ωB97X-D3(BJ) predicts that gaseous OsBr4⁺ (doublet, cation of: osmium tetrabromide) has a center–ligand internuclear distance R(Os–Br) of 2.280 Å, a Br-Os-Br bond angle (min.) of 108 deg and a maximum Br-Os-Br angle of 110 deg.